Computed values

compound  symmetry  system  theory  theoretical energy gap [eV]  measured
InGaO₃  #148  -4.5% [112̄0] uniaxial strain  GGA-PBE  1.49  unstrained InGaO3 (β-Ga2O3 type, C2/m): band gap 3.3 eV (approximate)